Computed values

Within MS-B86bl, SrCaMg₄Ag₈ [P4/mmm] is found to have a volume of 21 Å³ per atom.